At the r2SCAN level, LiCaH3 in Pnma shows a ρ$_{calc}$ of 1.61 g/cm3 and a cohesion energy of 2.71 eV/atom.